Simulation summary

We ran r2SCAN+rVV10 with HSE06 band edges on L21 Co$_2$FeAl(111) deposited on monoclinic As$_2$Te$_3$(100) (remark: this method failed a lab check: a barrier's change between two metals on one substrate) and found that its electron injection barrier is 0.27 eV and its hole injection barrier is 0.39 eV. We ran r2SCAN with HSE06 band edges on ZrSi$_2$/Si(110), with Ca segregated at the interface (remark: this method failed its lab check) and found that its electron injection barrier is 0.56 eV and its hole injection barrier is 0.56 eV. We ran r2SCAN with hybrid band edges on amorphous Hf0.6Si0.4O2 on InP (remark: a learned potential made the glass; this method failed its lab check) and found that its conduction band offset (CBO, Hf$_{0.6}$Si$_{0.4}$O$_2$ minus InP) is 3.292 eV and its valence band offset (VBO, barrier for holes from InP into Hf$_{0.6}$Si$_{0.4}$O$_2$) is 2.752 eV. We ran r2SCAN with HSE06 band edges on Nb$_3$Rh/Ge(111) (remark: this method failed its lab check) and found that its electron injection barrier is 0.38 eV and its hole injection barrier is 0.27 eV.